Simulation summary

When the (1 1 1) CsCl-type ScAu surface is calculated with DFT (r2SCAN), the surface energy per unit area is 1.3 J/m2.
When trigonal AcHf2N3 in P-3m1, trigonal is calculated with DFT (r2SCAN), the bulk elastic modulus is 190 GPa.
When LiLa2TaO6 in P21/c is calculated with MPB, on r²SCAN with the gap of HSE06, the minimum wavelength for anomalous GVD in a waveguide is 564 nm.
We ran Meep, on r²SCAN on cubic Sc4Mg3Fe in Im-3m, cubic and found that its wire-grid PER at 365 nm is 18.2 dB and its wire-grid transmittance T at λ = 365 nm is 62 %.